Calculated properties

1. F10Se2Sr in C2/c, No. 15: r2SCAN+rVV10 average Bader volume of Sr 16.4 Å³, average Bader volume of Se 11.6 Å³, average Bader volume of F 12.9 Å³
2. CoHfPd2 in P4/mmm, No. 123: r²SCAN average Bader volume of Hf 12.4 Å³, average Bader volume of Co 13.1 Å³, average Bader volume of Pd 17.1 Å³
3. FeGe2Zr6 in P-62m, No. 189: r²SCAN average Bader volume of Zr 17.5 Å³, average Bader volume of Fe 22.6 Å³, average Bader volume of Ge 26.0 Å³
4. B6Ni21W2 in Fm-3m, No. 225: r²SCAN average Bader volume of W 14.2 Å³, average Bader volume of Ni 10.0 Å³, average Bader volume of B 7.0 Å³
5. Au4In3MgSr2 in P-4m2, No. 115: r²SCAN average Bader volume of Sr 20.8 Å³, average Bader volume of Mg 8.0 Å³, average Bader volume of Au 32.5 Å³, average Bader volume of In 23.1 Å³
6. O9W2Y2 in P21/c, No. 14: r²SCAN average Bader volume of Y 12.3 Å³, average Bader volume of W 8.8 Å³, average Bader volume of O 12.8 Å³
7. CeMoO6Pa in P-31c, No. 163: r2SCAN+U average Bader volume of Ce 16.4 Å³, average Bader volume of Pa 15.8 Å³, average Bader volume of Mo 12.3 Å³, average Bader volume of O 14.2 Å³
8. As3Ca6O2 in I4/mmm, No. 139: r²SCAN average Bader volume of Ca 13.8 Å³, average Bader volume of As 43.2 Å³, average Bader volume of O 16.7 Å³
9. Ti3PdN in Pm-3m: r²SCAN average Bader volume of Ti 10.2 Å³, average Bader volume of Pd 26.6 Å³, average Bader volume of N 11.2 Å³
10. RbMgMnCl6 in C2: r2SCAN+U+rVV10 average Bader volume of Rb 28.5 Å³, average Bader volume of Mg 5.4 Å³, average Bader volume of Mn 9.5 Å³, average Bader volume of Cl 31.6 Å³
11. Mn5O13Sr5 in P4/m, No. 83: r2SCAN+U average Bader volume of Sr 15.3 Å³, average Bader volume of Mn 8.7 Å³, average Bader volume of O 12.5 Å³
12. F2O4V3 in Pc, No. 7: r2SCAN+U average Bader volume of V 7.7 Å³, average Bader volume of O 12.3 Å³, average Bader volume of F 11.5 Å³
13. MnNbOF5·4H2O in P21: r2SCAN+U+rVV10 average Bader volume of Mn 10.1 Å³, average Bader volume of Nb 9.0 Å³, average Bader volume of O 17.5 Å³, average Bader volume of H 1.9 Å³, average Bader volume of F 15.4 Å³
14. Br7CsK2Sn2 in Imm2, No. 44: r2SCAN+rVV10 average Bader volume of Cs 43.6 Å³, average Bader volume of K 20.5 Å³, average Bader volume of Sn 26.0 Å³, average Bader volume of Br 42.9 Å³
15. Co4La3Sn13 in Pm-3n, No. 223: r²SCAN average Bader volume of La 22.1 Å³, average Bader volume of Co 15.4 Å³, average Bader volume of Sn 24.6 Å³
16. Hf2N2S in P-3m1, No. 164: r²SCAN average Bader volume of Hf 11.1 Å³, average Bader volume of N 13.0 Å³, average Bader volume of S 23.0 Å³
17. CdF6RbRh in Imma, No. 74: r²SCAN average Bader volume of Rb 31.1 Å³, average Bader volume of Cd 14.4 Å³, average Bader volume of Rh 12.2 Å³, average Bader volume of F 15.6 Å³
18. Ti3NiPd3As4 in Pm: r²SCAN average Bader volume of Ti 10.4 Å³, average Bader volume of Ni 12.9 Å³, average Bader volume of Pd 17.9 Å³, average Bader volume of As 20.0 Å³
19. AlLa3Mg2 in P4/mmm, No. 123: r²SCAN average Bader volume of La 30.0 Å³, average Bader volume of Mg 29.3 Å³, average Bader volume of Al 33.2 Å³
20. ordered BaAu3Sn0.5Si0.5 in R-3m, No. 166: r²SCAN average Bader volume of Ba 28.5 Å³, average Bader volume of Au 26.7 Å³, average Bader volume of Sn 23.0 Å³, average Bader volume of Si 10.6 Å³
21. Ba2Ir2In3 in C2/m: r²SCAN average Bader volume of Ba 27.7 Å³, average Bader volume of Ir 28.1 Å³, average Bader volume of In 24.1 Å³
22. AlPd6W in P4/mmm, No. 123: r²SCAN average Bader volume of W 13.9 Å³, average Bader volume of Pd 15.9 Å³, average Bader volume of Al 8.1 Å³
23. lanthanum monogermanide in Cmcm, No. 63: r²SCAN average Bader volume of La 25.4 Å³, average Bader volume of Ge 28.5 Å³
24. C6H7IN2S in P-1, No. 2: r2SCAN+rVV10 average Bader volume of C 9.8 Å³, average Bader volume of H 4.5 Å³, average Bader volume of N 15.1 Å³, average Bader volume of S 31.6 Å³, average Bader volume of I 52.5 Å³